| Crystal | Symmetry | Functional | Bulk modulus [GPa] |
|---|---|---|---|
| A15 Mo3Ir | - | DFT (LDA) | 320 |
| Ti3Ni4As4 | #71 | DFT-r2SCAN | 164 |
| SrMg2H6 | #123 | r2SCAN+rVV10 | 45 |
| Hf3Co8Ga | #160 | DFT-r2SCAN | 179 |
| HfSi2O6 | #15 | DFT-r2SCAN | 106 |
| B20 chromium monogermanide | - | DFT-PBEsol | 172 |
| Ho3Ga5O12 | Ia-3d | DFT-r2SCAN | 181 |
| Sc5PS4 | #71 | DFT-r2SCAN | 105 |
| Mn12Ge5 | #155 | DFT-r2SCAN | 72 |
| calcium tellurate | #60 | DFT-r2SCAN | 95 |
| Hf3Te4 | #176 | DFT-r2SCAN | 53 |
| BaSiTe3 | #2 | r2SCAN+rVV10 | 19 |
| IrIn5 | #140 | r2SCAN+rVV10 | 83 |
| BaAlF5 | P212121 | DFT-r2SCAN | 46 |
| Fe8Pt | #139 | DFT-r2SCAN | 192 |
| CrNi3Sb4 | #164 | DFT-r2SCAN | 106 |